Simulation summary

Within DFT-r2SCAN, the (11-20) surface of ScCu2GaO4 (space group P-3m1) (4.6 Å film) is found to have an electron affinity χ of 3.27 eV.

P substituting for S in NbMoSSe3 (space group P3m1) (1 in 4) was studied in r2SCAN+D3(BJ), where its substitution energy equals 1.98 eV.

Within PBE+D3(BJ), a Pb atom occupying a Ga lattice site (Pb_Ga) in InGaSe2 (space group P-6m2, #187) (substituted fraction x = 1/8) (remark: doubtful: the moment doesn't fit the electron count, so bands are partly filled on this k-mesh) is found to have a net spin magnetic moment per cell of 0.667 Bohr magnetons and a largest atomic spin magnetic moment of 0.085 Bohr magnetons.

TiO2(B) (space group C2/m, #12) was studied in DFT (LDA) (remark: doubtful: it includes the strain energy of another functional's geometry), where its E_f equals -3.42 eV per atom. In the lab, TiO2 (phase not stated) shows a formation enthalpy of -944.7 kJ/mol (298 K).

A nanosheet of 2H-NbS2 (space group P6_3/mmc, #194) (2-layer stack) was studied in vdW-DF-C09, where its work function Φ equals 6.18 eV.

Within DFT-PBE, a nanosheet of Sn2GeTe2Se4 is found to have an E_f of -0.17 eV per atom.

Within DFT-PBEsol, the (010) facet of CdHgZnTe3 (space group Imm2, #44) (9.0 Å thick film) is found to have an electron affinity χ of 3.92 eV.

The (11-20) surface of MgSiN2 (space group P3m1) (4.7 Å film) was studied in HSE06@PBE, where its electron affinity χ equals 3.28 eV.

Within DFT-PBE, L10 MnGa (space group P4/mmm, #123) is found to have a cell volume per atom of 13.5 A^3/atom.

The (11-20) facet of delafossite LaCuO2 (5.7 Å thick film) was studied in DFT-r2SCAN, where its ionization energy equals 3.34 eV.

Within DFT-PBEsol, the (10-10) surface of Zr3CN2 (space group P-3m1) (8.5 Å film) is found to have a work function Φ of 3.62 eV.

Cu2Ag4GaSn (space group Amm2, #38) was studied in DFT-PBEsol, where its cell volume per atom equals 15.9 A^3/atom.